Fr2PdP (space group #38) was studied in r2SCAN+rVV10, where its ħω_p equals 1.83 eV, its Fermi velocity v_F (rms) equals 3.51 ×10⁵ m/s, its λ × ρ_0 equals 55.4 ×10⁻¹⁶ Ω m², its ħω_p,min equals 0.20 eV, its max. plasma freq. equals 3.15 eV and its product of resistivity and electron mean free path along the most favourable axis equals 18.7 ×10⁻¹⁶ Ω m². Within r2SCAN, Zr3VRu4 (space group #123) is found to have an electronic density of states at the Fermi level N(E_F) of 0.37 per eV per atom. Within r2SCAN, CaMn3N3 (space group #11) is found to have an electronic density of states at the Fermi level N(E_F) of 0.25 per eV per atom. Within r2SCAN+rVV10, CsLiTlBr3 (space group #11) is found to have an average volume of cesium atoms by Bader partitioning of 38.7 Å^3, an average volume of lithium atoms by Bader partitioning of 3.9 Å^3, an average volume of thallium atoms by Bader partitioning of 33.5 Å^3 and an average volume of bromine atoms by Bader partitioning of 43.2 Å^3. CaFe2(HPO4)(PO4)2 (space group #14) was studied in r2SCAN+U, where its principal EFG component V_zz at the Ca site equals 2.49 ×10²¹ V/m², its EFG asymmetry parameter η at the Ca site equals 0.40, its magnitude of C_Q(Ca) equals 2.45 MHz, its frequency of the uppermost Ca NQR line equals 0.517 MHz, its principal EFG component V_zz at the H site equals 3.38 ×10²¹ V/m² and its EFG asymmetry parameter η at the H site equals 0.11. Within r2SCAN+SOC, Mg3Ta2O8 (space group #15) is found to have a spin-orbit-induced spin splitting in the valence band of 0.00 meV, a k-linear spin-splitting coefficient of the valence band of 0.00 eV Å, a conduction-band spin splitting of 0.00 meV and a conduction-band spin-splitting coefficient α of 0.00 eV Å. Y4Ir3Au (space group #123) was studied in r2SCAN, where its λ at the reflectance dip equals 420 nm and its reflectivity at the dip equals 36 %. Within r2SCAN+rVV10 shifted to the HSE06 gap, cubic CsK2Sb is found to have a long-wavelength refractive index of 2.56, a clamped-ion dielectric permittivity ε(∞) of 6.57, an optical constant n at 589 nm of 3.32, a photon energy hν at the 1 per micron onset of direct absorption of 1.81 eV, a calculated excess of the optical onset over the energy gap of 0.03 eV and a photon energy hν at the 10 per micron onset of direct absorption of 2.04 eV. In experiments on it, the refractive index is 3.21 (at 532 nm). Within r2SCAN, FeCu2Zn (space group #99) is found to have a volume per atom of 12.1 Å³ per atom. HfRuB4 (space group Cmmm) was studied in r2SCAN, where its volume per atom equals 9.4 Å³ per atom. C6H6Au2N4Sn (space group C2/c) was studied in r2SCAN+rVV10, where its elastic stiffness C11 equals 50.7 GPa, its elastic stiffness C12 equals 13.0 GPa, its elastic stiffness C13 equals 35.7 GPa, its elastic stiffness C22 equals 15.3 GPa, its elastic stiffness C23 equals 7.3 GPa and its elastic stiffness C33 equals 51.5 GPa. Y2Ni2SiC (space group #71) was studied in r2SCAN, where its bare conduction-electron plasma energy E_p equals 3.65 eV, its lowest principal unscreened plasma frequency equals 1.98 eV, its lowest-energy plasmon equals 15.04 eV, its fraction of incident sunlight absorbed by an opaque specimen equals 50 %, its daylight transmission at 10 nm thickness equals 31 % and its width of the hyperbolic region equals 0.20 eV. Cs3Mg2Br7 (space group #139) was studied in r2SCAN+rVV10, where its energy above hull (E_hull) equals 19 meV atom⁻¹, its energy of cohesion equals 3.28 eV atom⁻¹ and its calculated density equals 4.14 g/cm^3. Within r2SCAN+U+rVV10, MgVBr4 (space group P2/m) is found to have a m_e*[010] of 2.1 m_e, an effective mass of electrons at an angle of 14° to the crystallographic c axis of 18 m_e and a m_e* (14° from a*) of 27 m_e. Within r2SCAN, Ag3CuSb3Se8 (space group #166) is found to have an electronic density of states at the Fermi level N(E_F) of 0.37 per eV per atom. Within r2SCAN, Zr3GaAl3 (space group #12) is found to have a small-sphere absorption in water over the 400–700 nm range of 14 μm²/μm³ and a small-sphere absorption in water over the 700–1350 nm range of 6.1 μm²/μm³.